Computed values

Within hybrid DFT (HSE06), C on O's site next to Nb on Hf's site in monoclinic HfO2 (space group P21/c) (charge -2, spin 1/2, on the O site with 4 Hf at a mean 2.20 Å, about C1 symmetry, nucleus: O with 3 Hf at 2.12 to 2.14 Å and 1 Nb at 2.36 Å, 2.36 Å from the atom with the most spin) is found to have a p-orbital spin population in the atom's PAW sphere of 0.004 electrons.
Ni(N,N,N',N'-tetramethylethylenediamine)Cl₂* + Al* → Ni(N,N,N',N'-tetramethylethylenediamine)Cl* + AlCl* on Ni(111) (tmeda: tetramethylethylenediamine) was studied in r2SCAN+rVV10//rev-vdW-DF2 (remark: the same calculation in rev-vdW-DF2 missed its lab check; no saddle was found on the path; further bonds break past the saddle), where its forward barrier on the proposed reaction coordinate, measured from the reactants adsorbed apart from each other equals 0.08 eV.